Simulation summary

When TiCuAl in Cmcm is calculated with r2SCAN, the G is 88 GPa and the elastic modulus (E) is 217 GPa.
We ran PBE on Ti₃Sb in No. 63 and found that its G is 44 GPa and its elastic modulus (E) is 117 GPa.